Calculated properties

When C18H18O5 [C2] is calculated with r²SCAN+rVV10 shifted to the HSE06 gap, the refractive index at 589 nm (at 44° from c) is 1.82, the refractive index at 589 nm (along b) is 1.83 and the refractive index at 589 nm (at 20° from a) is 1.95. We ran r²SCAN+U shifted to the HSE06 gap on Cs4Ni3O6 [P-1] and found that its refractive index at 589 nm (at 31° from a) is 1.82, its refractive index at 589 nm (at 55° from b) is 2.05 and its refractive index at 589 nm (at 13° from c) is 2.74. When BaLa2CuO5 [I4/mcm] is calculated with r²SCAN shifted to the HSE06 gap, the refractive index at 589 nm (across c) is 2.10 and the refractive index at 589 nm (along c) is 2.15. When Ca4Bi2O9 [P21/c] is calculated with r²SCAN shifted to the HSE06 gap, the refractive index at 589 nm (at 49° from c) is 2.18, the refractive index at 589 nm (along b) is 2.18 and the refractive index at 589 nm (at 24° from a) is 2.22. We ran r²SCAN+rVV10 shifted to the HSE06 gap on VCl5 [P-1] and found that its refractive index at 589 nm (at 47° from c) is 3.05, its refractive index at 589 nm (at 51° from c) is 3.26 and its refractive index at 589 nm (at 33° from b) is 3.97. When Cs3Pb2I2Cl5 [I4/mmm] is calculated with r²SCAN+rVV10 shifted to the HSE06 gap, the refractive index at 589 nm (across c) is 1.99 and the refractive index at 589 nm (along c) is 2.09. When ZnGa2Se2S2 [P1] is calculated with r²SCAN shifted to the HSE06 gap, the refractive index at 589 nm (at 23° from a) is 2.58, the refractive index at 589 nm (at 30° from b) is 2.60 and the refractive index at 589 nm (at 40° from c) is 2.62. We ran r²SCAN shifted to the HSE06 gap on TlAg2HgF8 [F222] and found that its refractive index at 589 nm (along a) is 1.57, its refractive index at 589 nm (along b) is 1.52 and its refractive index at 589 nm (along c) is 1.11. We ran r²SCAN shifted to the HSE06 gap on Ag2CuZnF6 [P21/c] and found that its refractive index at 589 nm (at 48° from c) is 1.65, its refractive index at 589 nm (at 26° from b) is 1.69 and its refractive index at 589 nm (at 30° from a) is 1.70. When ordered Cd0.5Zn0.5Se [P3m1] is calculated with r²SCAN+rVV10 shifted to the HSE06 gap, the refractive index at 589 nm (across c) is 2.67 and the refractive index at 589 nm (along c) is 2.82. When Rb2TiI4Br2 [C2/m] is calculated with r²SCAN+rVV10 shifted to the HSE06 gap, the refractive index at 589 nm (at 34° from a) is 2.90, the refractive index at 589 nm (at 27° from c) is 3.07 and the refractive index at 589 nm (along b) is 4.09. We ran r²SCAN shifted to the HSE06 gap on Ce3BeCrS7 [P63] and found that its refractive index at 589 nm (across c) is 2.89 and its refractive index at 589 nm (along c) is 3.20. We ran r²SCAN shifted to the HSE06 gap on CsV3O8 [P21/m] and found that its refractive index at 589 nm (at 10° from c) is 2.08, its refractive index at 589 nm (along b) is 2.25 and its refractive index at 589 nm (at 16° from a) is 2.27. We ran r²SCAN+rVV10 shifted to the HSE06 gap on Sr2SnS4 [Cmmm] and found that its refractive index at 589 nm (along a) is 2.35, its refractive index at 589 nm (along b) is 2.40 and its refractive index at 589 nm (along c) is 2.41. When FeThF6 [I4/mmm] is calculated with r²SCAN+U shifted to the HSE06 gap, the refractive index at 589 nm (across c) is 1.45 and the refractive index at 589 nm (along c) is 1.43. When Zn2GaV3O11 [P-1] is calculated with r²SCAN shifted to the HSE06 gap, the refractive index at 589 nm (at 33° from a) is 2.11, the refractive index at 589 nm (at 42° from b) is 2.19 and the refractive index at 589 nm (at 49° from b) is 2.20.